Task: estimate the HSE06 on r2SCAN geometries result for a Ga atom (neighbours O at 1.79, 1.85 and 1.93 Å; nearest metal Zn at 2.92 Å; 1.85 Å from the defect) with the most spin in its sphere at an O vacancy (charge +1; the missing O was bonded to 1 In and 2 Ga; nearest metals Ga at 1.9 Å, In at 2.2 Å, Ga at 2.6 Å, Zn at 3.2 Å and Zn at 3.3 Å) in InGaZnO4 in a low-density amorphous state at 4.75 g/cm³ (remark: a learned potential made the glass; this form is never the stable one in HSE06).
Answer: integrated s spin density within the atom's PAW sphere 0.060 electrons, atomic p spin population (PAW sphere) 0.073 electrons and d-projected spin population within the atomic PAW sphere 0.015 electrons

Task: estimate the transition-state theory on ωB97M-V//r2SCAN+rVV10 with a CCSD(T) cluster correction result for the reaction O-BCl2* + NH3 → O-BCl(NH2)* + HCl (co-reactant's ligand exchange; following O-H* + BCl3 → O-BCl2* + HCl; the grafted B is bonded to one O of the surface) on α-cristobalite SiO2(101) with 4.9 single silanols per nm² (1.63 nm² cell) (remark: r2SCAN+rVV10 missed its lab check on barriers; the products lie above the transition state).
Answer: log10 of the number of barrier crossings per second per free site from the gas at 1 Torr, 400 °C 4.0, log10 k (s⁻¹) for barrier crossing from the adsorbed state, 100 °C -0.7, log10 k (s⁻¹) for barrier crossing from the adsorbed state, 200 °C 2.3, log10 k (s⁻¹) for barrier crossing from the adsorbed state, 300 °C 4.2 and log10 k (s⁻¹) for barrier crossing from the adsorbed state, 400 °C 5.6